compound, symmetry, system, functional, electronic DOS in a window of about ±0.2 eV centered on the Fermi energy [states/eV per atom]
Sb2B3N5, I-4m2, on the lattice of Al2B3N5, DFT (PBEsol), 0.113